compound; symmetry; functional; linear specific heat coefficient at the r2SCAN level [mJ/(mol K²)]
InTh2; I4/mcm, no. 140; r2SCAN with the coupling to phonons; 7.35
Au2Pt; I4/mmm, no. 139; r2SCAN with the coupling to phonons; 3.34
BiBaRa; I4/mmm, no. 139; r2SCAN with the coupling to phonons; 3.66
In3Mg6ScB8; P-6m2, no. 187; r2SCAN with the coupling to phonons; 16.81
Cu4KSe3; P4/mmm, no. 123; r2SCAN with the coupling to phonons; 9.47
PbCdPt; F-43m, no. 216; r2SCAN with the coupling to phonons; 3.47
SrBa; Pm-3m, no. 221; r2SCAN with the coupling to phonons; 7.12
GaPt7; Fm-3m, no. 225; r2SCAN with the coupling to phonons; 36.43
Al2MgB6; P6/mmm, no. 191; r2SCAN with the coupling to phonons; 2.37
ScAu2; I4/mmm; r2SCAN with the coupling to phonons; 2.75
L12 Au3Li; -; r2SCAN with the coupling to phonons; 3.75
ReMo3; Fm-3m, no. 225; r2SCAN with the coupling to phonons; 16.08
Ru4TcNb4Y; P4/m, no. 83; r2SCAN with the coupling to phonons; 24.70
IrMo2B2; Immm, no. 71; r2SCAN with the coupling to phonons; 8.47
GaTa3B4; P-6m2, no. 187; r2SCAN with the coupling to phonons; 7.82
AlRe3Th2; P63/mmc, no. 194; r2SCAN with the coupling to phonons; 16.24